First-principles data

## WFe3Ni4 (I4/mmm)
MACE-MPA-0 (machine-learned potential) results
formation energy: -0.04 eV/atom

## C8H18N2S4 (C2/m)
HSE12s results
calculated band gap: 2.94 eV

## triclinic PdGaCl6 (palladium gallium chloride) (P-1, No. 2)
PET-MAD-S 1.6 (machine-learned potential) results
volume: 21.4 Å³/atom

## hexagonal LaZnGe (lanthanum zinc germanide) (P6_3/mmc, No. 194)
OFR2 results
formation energy: -0.78 eV/atom

## Pt2In (I4/mmm), at 15 GPa
WC results
density of states within about 0.2 eV of the Fermi level: 0.390 states/eV per atom
mean Fermi velocity: 7.708 10⁵ m/s

## triclinic C6H14N4O4Te2 (P-1, No. 2)
vdW-DF3-opt2 results
calculated band gap: 1.52 eV

## V2OF5 (C2)
r2SCAN results
lattice constant a: 8.707 Å
lattice constant b: 5.149 Å
lattice constant c: 5.314 Å
density: 3.572 g/cm³
mean distance to the nearest neighbour: 1.867 Å
β of the conventional cell: 123.8 °

## monoclinic Ge2ZrSnO6 (Pm, No. 6)
MS1 results
volume: 14.2 Å³/atom

## trigonal Sn2Pb2SSe3 (P3m1, No. 156), at 4.5 GPa
LDA results
hole mass (harmonic mean over directions): 0.142 m_e

## rhombohedral ZnMn2CrO6 (zinc manganese chromium oxide) (R3, No. 146)
MACE-MPA-0 (machine-learned potential) results
volume: 10.4 Å³/atom

## hexagonal PdIr3Ge2 (palladium iridium germanide) (P-6m2, No. 187)
PET-OMat-S (machine-learned potential) results
formation energy: -0.05 eV/atom

## orthorhombic Mg2AlSi2 (magnesium aluminum silicide) (Immm, No. 71), +1.6% uniaxial strain along [010], other dimensions held
r²SCAN+D3(BJ) results
calculated band gap: 0.00 eV